Relaxed structures from a DFT study of P on Au's site at the 1/2⟨110⟩ 60° dislocation in Au (Fm-3m)

They can include metastable forms and reference structures, such as a clean host or a free molecule. Learned potentials proposed many of the starting structures, and made any amorphous part.

The defect in the dipole's cell (Au629P), relaxed in PBEsol with the first 423 atoms held:
630
Lattice="43.9403 0 -0.7218 1.2405 28.2963 0.7132 0 0 8.6613" pbc="T T T"
Au 20.598 1.246 -0.286
Au 27.482 3.318 -0.309
Au 22.343 3.484 -0.265
Au 42.462 10.467 -0.264
Au 44.093 12.923 -0.321
Au 37.706 3.279 -0.156
Au 29.203 5.614 -0.243
Au 34.266 5.583 -0.192
Au 24.117 5.735 -0.234
Au 30.933 7.942 -0.177
Au 25.957 8.037 -0.189
Au 40.888 8.031 -0.162
Au 41.219 1.049 -0.068
Au 39.33 5.637 -0.109
Au 35.922 7.942 -0.146
Au 42.842 3.41 -0.025
Au 21.354 15.452 0.074
Au 19.93 20.302 0.224
Au 3.418 10.666 0.269
Au 1.867 8.208 0.388
Au 1.799 15.387 0.369
Au 20.11 27.293 0.397
Au 0.494 5.775 0.713
Au 44.384 24.811 0.692
Au 2.457 1.239 0.805
Au 4.097 3.591 0.917
Au 23.183 1.144 1.118
Au 7.662 1.351 1.085
Au 18.012 1.334 1.193
Au 12.848 1.4 1.218
Au 35.143 3.259 1.212
Au 24.919 3.391 1.15
Au 19.751 3.582 1.217
Au 31.735 5.588 1.218
Au 26.666 5.664 1.198
Au 21.545 5.822 1.233
Au 5.761 5.899 1.224
Au 43.357 8.107 1.224
Au 40.011 10.398 1.245
Au 41.647 12.837 1.196
Au 43.294 15.285 1.17
Au 38.634 0.983 1.28
Au 9.334 3.659 1.262
Au 14.542 3.7 1.284
Au 36.798 5.597 1.295
Au 16.305 5.97 1.303
Au 33.429 7.931 1.283
Au 28.44 7.978 1.257
Au 38.409 7.977 1.301
Au 23.492 8.119 1.263
Au 18.646 8.322 1.307
Au 25.274 10.454 1.323
Au 43.805 1.14 1.448
Au 40.27 3.332 1.357
Au 41.872 5.698 1.374
Au 11.007 5.981 1.366
Au 9.122 8.33 1.445
Au 13.89 8.419 1.369
Au 20.42 10.669 1.357
Au 15.572 10.831 1.417
Au 22.11 13.006 1.426
Au 10.721 10.801 1.496
Au 12.356 13.234 1.533
Au 17.24 13.196 1.471
Au 18.917 15.545 1.533
Au 4.005 22.616 1.545
Au 2.067 27.171 1.468
Au 5.866 10.718 1.619
Au 7.485 13.149 1.627
Au 9.132 15.587 1.625
Au 14.023 15.634 1.564
Au 20.619 17.889 1.6
Au 10.79 18.008 1.618
Au 15.715 18.008 1.606
Au 7.477 20.34 1.625
Au 12.456 20.394 1.639
Au 9.081 22.722 1.625
Au 5.604 24.982 1.56
Au 7.237 27.334 1.633
Au 4.296 8.295 1.67
Au 4.246 15.476 1.737
Au 5.88 17.917 1.686
Au 2.531 20.204 1.712
Au 17.445 20.357 1.665
Au 14.144 22.739 1.703
Au 19.211 22.674 1.725
Au 10.732 25.063 1.705
Au 0.971 10.565 1.813
Au 2.598 13.026 1.765
Au 0.98 17.745 1.847
Au 20.953 24.951 1.775
Au 15.841 25.058 1.786
Au 22.688 27.201 1.808
Au 12.407 27.382 1.825
Au 17.54 27.356 1.858
Au 43.414 27.073 2.108
Au 1.488 3.501 2.22
Au 3.093 5.848 2.314
Au 5.052 1.319 2.366
Au 20.598 1.246 2.601
Au 10.262 1.38 2.627
Au 27.482 3.318 2.578
Au 22.343 3.484 2.622
Au 6.723 3.623 2.591
Au 29.203 5.614 2.644
Au 42.462 10.467 2.623
Au 44.093 12.923 2.566
Au 44.024 20.101 2.555
Au 15.429 1.388 2.66
Au 37.706 3.279 2.731
Au 11.938 3.695 2.737
Au 17.148 3.66 2.698
Au 34.266 5.583 2.695
Au 24.117 5.735 2.653
Au 18.942 5.908 2.709
Au 30.933 7.942 2.711
Au 35.922 7.942 2.741
Au 25.957 8.037 2.698
Au 40.888 8.031 2.725
Au 21.054 8.219 2.725
Au 41.219 1.049 2.819
Au 39.33 5.637 2.779
Au 8.383 5.939 2.796
Au 13.651 5.997 2.784
Au 11.514 8.386 2.846
Au 16.263 8.397 2.781
Au 22.843 10.556 2.78
Au 17.998 10.77 2.828
Au 42.842 3.41 2.863
Au 13.146 10.839 2.897
Au 19.678 13.114 2.891
Au 14.798 13.238 2.943
Au 1.439 22.538 2.922
Au 3.031 24.902 2.941
Au 6.713 8.3 2.967
Au 8.297 10.752 2.992
Au 9.92 13.196 3.019
Au 21.354 15.452 2.961
Au 11.576 15.624 3.033
Au 16.472 15.608 2.99
Au 18.173 17.963 3.049
Au 6.548 22.679 3.028
Au 4.653 27.264 2.984
Au 5.044 13.1 3.134
Au 6.69 15.538 3.118
Au 8.333 17.971 3.086
Au 13.252 18.023 3.052
Au 4.998 20.283 3.091
Au 19.93 20.302 3.111
Au 9.963 20.378 3.069
Au 14.952 20.387 3.098
Au 11.613 22.74 3.112
Au 8.168 25.039 3.072
Au 3.418 10.666 3.156
Au 3.428 17.845 3.199
Au 16.676 22.719 3.165
Au 18.393 25.019 3.232
Au 13.289 25.069 3.204
Au 9.827 27.364 3.191
Au 1.867 8.208 3.275
Au 1.799 15.387 3.256
Au 20.11 27.293 3.284
Au 14.975 27.384 3.3
Au 0.494 5.775 3.6
Au 44.384 24.811 3.579
Au 2.457 1.239 3.692
Au 4.097 3.591 3.804
Au 23.183 1.144 4.005
Au 7.662 1.351 3.972
Au 24.919 3.391 4.037
Au 18.012 1.334 4.08
Au 12.848 1.4 4.105
Au 35.143 3.259 4.099
Au 19.751 3.582 4.104
Au 9.334 3.659 4.149
Au 31.735 5.588 4.105
Au 26.666 5.664 4.085
Au 21.545 5.822 4.12
Au 5.761 5.899 4.111
Au 28.44 7.978 4.144
Au 43.357 8.107 4.111
Au 40.011 10.398 4.132
Au 41.647 12.837 4.083
Au 43.294 15.285 4.057
Au 38.634 0.983 4.167
Au 40.27 3.332 4.244
Au 14.542 3.7 4.171
Au 36.798 5.597 4.182
Au 16.305 5.97 4.191
Au 33.429 7.931 4.17
Au 38.409 7.977 4.188
Au 23.492 8.119 4.15
Au 18.646 8.322 4.194
Au 25.274 10.454 4.21
Au 20.42 10.669 4.245
Au 43.805 1.14 4.335
Au 41.872 5.698 4.261
Au 11.007 5.981 4.253
Au 9.122 8.33 4.332
Au 13.89 8.419 4.257
Au 15.572 10.831 4.304
Au 22.11 13.006 4.313
Au 10.721 10.801 4.383
Au 12.356 13.234 4.42
Au 17.24 13.196 4.358
Au 18.917 15.545 4.42
Au 4.005 22.616 4.433
Au 5.604 24.982 4.447
Au 2.067 27.171 4.355
Au 5.866 10.718 4.506
Au 7.485 13.149 4.514
Au 9.132 15.587 4.512
Au 14.023 15.634 4.451
Au 20.619 17.889 4.487
Au 10.79 18.008 4.505
Au 15.715 18.008 4.493
Au 7.477 20.34 4.512
Au 12.456 20.394 4.526
Au 9.081 22.722 4.512
Au 7.237 27.334 4.52
Au 4.296 8.295 4.557
Au 4.246 15.476 4.624
Au 5.88 17.917 4.573
Au 2.531 20.204 4.599
Au 17.445 20.357 4.552
Au 14.144 22.739 4.59
Au 19.211 22.674 4.612
Au 10.732 25.063 4.592
Au 0.971 10.565 4.7
Au 2.598 13.026 4.652
Au 0.98 17.745 4.734
Au 20.953 24.951 4.662
Au 15.841 25.058 4.673
Au 22.688 27.201 4.695
Au 12.407 27.382 4.712
Au 17.54 27.356 4.746
Au 43.414 27.073 4.996
Au 1.488 3.501 5.107
Au 3.093 5.848 5.201
Au 5.052 1.319 5.253
Au 44.024 20.101 5.442
Au 20.598 1.246 5.488
Au 10.262 1.38 5.514
Au 15.429 1.388 5.547
Au 27.482 3.318 5.465
Au 22.343 3.484 5.51
Au 6.723 3.623 5.478
Au 29.203 5.614 5.531
Au 24.117 5.735 5.54
Au 42.462 10.467 5.51
Au 44.093 12.923 5.453
Au 37.706 3.279 5.618
Au 11.938 3.695 5.624
Au 17.148 3.66 5.586
Au 34.266 5.583 5.582
Au 18.942 5.908 5.596
Au 30.933 7.942 5.598
Au 35.922 7.942 5.628
Au 25.957 8.037 5.586
Au 40.888 8.031 5.612
Au 21.054 8.219 5.612
Au 41.219 1.049 5.706
Au 39.33 5.637 5.666
Au 8.383 5.94 5.683
Au 13.651 5.997 5.671
Au 11.514 8.386 5.733
Au 16.263 8.397 5.668
Au 22.843 10.556 5.667
Au 17.998 10.77 5.715
Au 42.842 3.41 5.75
Au 13.145 10.839 5.784
Au 19.678 13.114 5.778
Au 14.798 13.238 5.83
Au 21.354 15.452 5.848
Au 1.439 22.538 5.809
Au 3.031 24.902 5.828
Au 6.713 8.3 5.855
Au 8.297 10.752 5.879
Au 9.92 13.196 5.906
Au 11.576 15.624 5.92
Au 16.472 15.608 5.877
Au 13.252 18.023 5.939
Au 18.173 17.963 5.936
Au 6.548 22.679 5.916
Au 4.653 27.264 5.871
Au 3.418 10.666 6.043
Au 5.044 13.1 6.021
Au 6.69 15.538 6.005
Au 8.333 17.971 5.973
Au 4.998 20.283 5.978
Au 19.93 20.302 5.998
Au 9.963 20.378 5.956
Au 14.952 20.387 5.985
Au 11.613 22.74 5.999
Au 8.168 25.039 5.959
Au 1.799 15.387 6.143
Au 3.428 17.845 6.086
Au 16.676 22.719 6.052
Au 18.393 25.019 6.119
Au 13.289 25.069 6.091
Au 9.827 27.364 6.078
Au 1.867 8.208 6.162
Au 20.11 27.293 6.171
Au 14.975 27.384 6.187
Au 0.494 5.775 6.487
Au 44.384 24.811 6.466
Au 2.457 1.239 6.579
Au 4.097 3.591 6.692
Au 23.183 1.144 6.893
Au 7.662 1.351 6.859
Au 24.919 3.391 6.925
Au 43.294 15.285 6.944
Au 18.012 1.334 6.968
Au 12.848 1.4 6.992
Au 35.143 3.259 6.987
Au 19.751 3.582 6.991
Au 9.334 3.659 7.037
Au 31.735 5.588 6.992
Au 26.666 5.664 6.973
Au 21.545 5.822 7.007
Au 5.761 5.899 6.998
Au 28.44 7.978 7.031
Au 23.492 8.119 7.038
Au 43.357 8.107 6.999
Au 40.011 10.398 7.019
Au 41.647 12.837 6.971
Au 38.634 0.983 7.053
Au 40.27 3.332 7.131
Au 14.542 3.7 7.058
Au 36.798 5.597 7.069
Au 41.872 5.698 7.149
Au 11.007 5.981 7.14
Au 16.305 5.97 7.078
Au 33.429 7.931 7.057
Au 38.409 7.977 7.075
Au 18.646 8.322 7.081
Au 13.89 8.419 7.144
Au 25.274 10.454 7.098
Au 20.42 10.669 7.131
Au 43.805 1.14 7.223
Au 9.122 8.33 7.219
Au 15.572 10.831 7.191
Au 22.11 13.006 7.2
Au 17.24 13.196 7.245
Au 2.067 27.171 7.242
Au 10.721 10.801 7.27
Au 12.356 13.234 7.307
Au 18.917 15.545 7.307
Au 14.023 15.634 7.338
Au 4.005 22.616 7.32
Au 5.604 24.982 7.334
Au 4.296 8.295 7.444
Au 5.866 10.718 7.393
Au 7.485 13.149 7.402
Au 9.132 15.587 7.399
Au 20.619 17.889 7.374
Au 10.79 18.008 7.392
Au 15.715 18.008 7.38
Au 7.477 20.34 7.399
Au 12.456 20.394 7.413
Au 17.445 20.357 7.439
Au 9.081 22.722 7.399
Au 7.237 27.334 7.407
Au 2.598 13.026 7.539
Au 4.246 15.476 7.511
Au 5.88 17.917 7.461
Au 2.531 20.204 7.486
Au 14.144 22.739 7.477
Au 19.211 22.674 7.499
Au 20.953 24.951 7.549
Au 10.732 25.063 7.479
Au 0.971 10.565 7.586
Au 0.98 17.745 7.621
Au 15.841 25.058 7.56
Au 22.688 27.201 7.582
Au 12.407 27.382 7.599
Au 17.54 27.356 7.633
Au 43.414 27.073 7.883
Au 1.488 3.502 7.994
Au 5.052 1.319 8.14
Au 3.093 5.848 8.088
Au 44.024 20.101 8.33
Au 10.262 1.38 8.401
Au 15.429 1.388 8.434
Au 6.723 3.623 8.365
Au 11.938 3.695 8.511
Au 17.148 3.66 8.472
Au 18.942 5.908 8.483
Au 21.054 8.219 8.499
Au 8.383 5.939 8.569
Au 13.651 5.997 8.558
Au 11.514 8.386 8.62
Au 16.263 8.397 8.555
Au 22.843 10.556 8.554
Au 17.998 10.77 8.602
Au 6.713 8.3 8.741
Au 13.146 10.839 8.671
Au 19.678 13.114 8.665
Au 14.798 13.238 8.717
Au 1.439 22.538 8.695
Au 3.031 24.902 8.715
Au 8.297 10.752 8.766
Au 9.92 13.196 8.793
Au 11.576 15.624 8.807
Au 16.472 15.608 8.764
Au 13.252 18.023 8.826
Au 18.173 17.963 8.823
Au 9.963 20.378 8.843
Au 6.548 22.679 8.802
Au 8.168 25.039 8.846
Au 4.653 27.264 8.757
Au 5.044 13.1 8.908
Au 6.69 15.538 8.892
Au 8.333 17.971 8.86
Au 4.998 20.283 8.865
Au 14.952 20.387 8.872
Au 11.613 22.74 8.886
Au 16.676 22.719 8.939
Au 3.428 17.845 8.973
Au 18.393 25.019 9.006
Au 13.289 25.069 8.977
Au 9.827 27.364 8.965
Au 14.975 27.384 9.074
Au 30.899 0.938 -0.374
Au 25.764 1.049 -0.357
Au 36.042 0.956 -0.275
Au 32.587 3.253 -0.283
Au 37.558 10.347 -0.158
Au 39.204 12.779 -0.188
Au 40.849 15.215 -0.202
Au 42.471 17.648 -0.219
Au 32.637 10.303 -0.129
Au 27.719 10.377 -0.125
Au 29.421 12.729 -0.065
Au 34.317 12.698 -0.107
Au 35.976 15.125 -0.095
Au 37.592 17.569 -0.067
Au 24.54 12.896 -0.036
Au 31.099 15.095 -0.021
Au 26.216 15.234 0.035
Au 32.745 17.499 0.004
Au 34.32 19.935 0.049
Au 39.169 20.017 -0.034
Au 27.909 17.576 0.093
Au 23.057 17.791 0.144
Au 29.711 19.933 0.108
Au 37.51 22.383 0.138
Au 24.861 20.124 0.196
Au 32.162 22.336 0.18
Au 26.881 22.433 0.224
Au 33.923 24.611 0.19
Au 28.696 24.687 0.244
Au 21.751 22.6 0.271
Au 39.153 24.7 0.332
Au 23.52 24.859 0.305
Au 30.44 26.939 0.269
Au 35.603 26.937 0.297
Au 25.269 27.101 0.328
Au 40.819 27.001 0.546
Au 42.773 22.468 0.58
Au 33.465 0.937 1.096
Au 28.336 0.976 1.068
Au 30.036 3.27 1.139
Au 30.175 10.325 1.317
Au 35.101 10.31 1.305
Au 36.762 12.733 1.301
Au 38.41 15.171 1.3
Au 40.022 17.601 1.314
Au 41.591 20.022 1.27
Au 31.868 12.694 1.358
Au 26.976 12.798 1.393
Au 33.541 15.083 1.39
Au 35.169 17.521 1.423
Au 28.655 15.145 1.454
Au 23.786 15.345 1.5
Au 30.334 17.497 1.497
Au 36.743 19.989 1.47
Au 25.486 17.683 1.567
Au 32.02 19.881 1.574
Au 27.29 20.021 1.602
Au 34.875 22.332 1.559
Au 29.519 22.352 1.63
Au 22.411 20.219 1.66
Au 40.114 22.416 1.697
Au 24.31 22.514 1.694
Au 31.312 24.622 1.654
Au 36.535 24.657 1.667
Au 26.104 24.763 1.716
Au 33.019 26.914 1.709
Au 27.856 27.007 1.739
Au 38.203 26.968 1.835
Au 41.771 24.727 1.987
Au 30.897 0.936 2.513
Au 25.764 1.051 2.529
Au 36.041 0.954 2.613
Au 32.586 3.253 2.604
Au 37.558 10.347 2.728
Au 39.203 12.78 2.699
Au 40.849 15.216 2.685
Au 42.471 17.648 2.667
Au 32.636 10.304 2.758
Au 27.718 10.375 2.761
Au 29.418 12.726 2.821
Au 34.32 12.686 2.776
Au 35.977 15.125 2.792
Au 37.59 17.572 2.822
Au 24.541 12.896 2.851
Au 31.095 15.087 2.869
Au 26.218 15.235 2.921
Au 32.76 17.462 2.909
Au 39.16 20.017 2.851
Au 27.909 17.574 2.982
Au 23.06 17.793 3.033
Au 29.65 19.933 3.03
Au 34.392 19.932 2.972
Au 32.217 22.331 3.05
Au 37.497 22.374 3.02
Au 24.875 20.127 3.088
Au 26.902 22.423 3.106
Au 33.931 24.616 3.079
Au 28.707 24.668 3.124
Au 21.752 22.6 3.158
Au 39.147 24.696 3.218
Au 23.521 24.859 3.191
Au 30.438 26.935 3.16
Au 35.601 26.933 3.184
Au 25.268 27.102 3.214
Au 40.816 26.999 3.432
Au 42.774 22.467 3.467
Au 33.461 0.936 3.983
Au 28.335 0.977 3.955
Au 30.037 3.271 4.026
Au 30.174 10.324 4.205
Au 35.1 10.31 4.195
Au 31.868 12.689 4.248
Au 36.761 12.73 4.188
Au 38.409 15.17 4.187
Au 40.023 17.601 4.199
Au 41.589 20.021 4.155
Au 26.975 12.799 4.28
Au 28.654 15.146 4.34
Au 33.543 15.069 4.271
Au 35.172 17.518 4.32
Au 23.787 15.347 4.386
Au 30.332 17.501 4.397
Au 32.02 19.873 4.416
Au 36.752 19.989 4.39
Au 25.49 17.687 4.455
Au 27.309 20.028 4.523
Au 22.41 20.219 4.544
Au 29.522 22.347 4.522
Au 34.877 22.331 4.453
Au 31.315 24.606 4.542
Au 40.121 22.418 4.582
Au 24.311 22.516 4.579
Au 36.532 24.657 4.553
Au 26.103 24.765 4.596
Au 33.015 26.909 4.597
Au 27.853 27.011 4.62
Au 38.201 26.967 4.723
Au 41.775 24.729 4.873
Au 30.899 0.936 5.4
Au 25.763 1.051 5.417
Au 36.04 0.955 5.499
Au 32.586 3.253 5.491
Au 32.637 10.301 5.646
Au 37.558 10.346 5.616
Au 27.718 10.377 5.649
Au 39.203 12.779 5.586
Au 40.849 15.215 5.572
Au 42.471 17.648 5.554
Au 29.418 12.73 5.709
Au 34.318 12.693 5.667
Au 24.54 12.897 5.738
Au 35.976 15.119 5.679
Au 37.595 17.567 5.711
Au 39.174 20.016 5.74
Au 31.097 15.089 5.756
Au 26.218 15.238 5.807
Au 32.75 17.471 5.801
Au 27.912 17.582 5.873
Au 23.058 17.792 5.918
Au 34.314 19.933 5.888
Au 32.183 22.29 5.928
Au 37.518 22.383 5.902
Au 29.75 19.939 5.964
Au 24.865 20.125 5.971
Au 26.88 22.435 5.989
Au 21.752 22.6 6.044
Au 33.915 24.604 5.966
Au 28.694 24.688 5.998
Au 30.438 26.939 6.043
Au 39.156 24.7 6.104
Au 23.52 24.86 6.078
Au 35.595 26.934 6.069
Au 25.269 27.101 6.101
Au 40.819 27.001 6.319
Au 42.775 22.467 6.355
Au 28.334 0.977 6.843
Au 33.461 0.935 6.87
Au 30.036 3.27 6.913
Au 41.593 20.021 7.045
Au 30.174 10.325 7.091
Au 35.1 10.313 7.082
Au 31.868 12.692 7.135
Au 36.762 12.731 7.076
Au 38.41 15.168 7.075
Au 40.025 17.6 7.088
Au 26.974 12.796 7.166
Au 28.648 15.138 7.229
Au 33.54 15.085 7.165
Au 35.168 17.517 7.198
Au 23.786 15.346 7.273
Au 30.335 17.495 7.277
Au 25.487 17.683 7.34
Au 36.753 19.992 7.256
Au 34.94 22.358 7.335
Au 27.293 20.029 7.388
Au 22.407 20.219 7.432
P 32.067 20.29 7.415
Au 29.446 22.391 7.409
Au 31.298 24.616 7.419
Au 36.548 24.674 7.441
Au 40.119 22.418 7.471
Au 24.305 22.516 7.467
Au 26.1 24.767 7.488
Au 33.016 26.909 7.483
Au 27.853 27.01 7.51
Au 38.208 26.972 7.609
Au 41.774 24.729 7.761
